First-principles data

Within DD-r2SCANH, B2 H7 K1 [P212121] is found to have an excess of the least direct gap over the band gap by DD-r2SCANH of 0.05 eV.